Computed values

Zr8O3N2 (310) surface in C2/m, #12; r2SCAN; γ_surf 1.92 J/m²
wurtzite-derived beta-copper(I) gallium oxide; HSE06; formation energy per atom -1.30 eV per atom